tetragonal Pb2GaSbO6 (space group P4/mmm, #123), +1% biaxial strain in the (100) plane by PBE0@PBE → calculated minimum vertical band gap 2.412 eV
tetragonal lanthanum aluminium oxide (space group I4/mcm, #140) by PBE → a-axis length 5.387 Å, c-axis length 7.672 Å, D_calc 6.381 g/cm^3, mean NN distance 2.042 Å, shortest Al–X distance (X any atom) 1.918 Å [experiment: LaAlO3 (pseudocubic perovskite, R-3c): density = 6.51 g/cm³ (single crystal, 298 K)]
monoclinic TiV3Co4Si4 (space group Pm, #6), -1.6% uniaxial strain along [100] by PBEsol → a-axis length 5.834 Å, b-axis length 3.583 Å, c-axis length 6.788 Å, D_calc 6.422 g/cm^3, mean NN distance 2.321 Å, min. Si–1NN distance 2.223 Å
TaInPBr, atomically thin sheet by PBE → calculated E_gap 0.00 eV
rhombohedral SnGeSeTe (space group R3m, #160) by PBEsol → mean atomic volume 26.3 Å³ per atom
tetragonal Sr2ZrHfO6 (space group I4/m, #87) by MACE-MPA-0 (machine-learned potential) → mean atomic volume 14.2 Å³ per atom
tetragonal Sr2BiNbO6 (space group P4/mmm, #123) by PBEsol+U (remark: doubtful: the gap is so narrow that the bands may be crossed or inverted) → calculated E_gap 0.03 eV
α-quartz germanium(IV) oxide by LDA → electron band mass 0.38 m0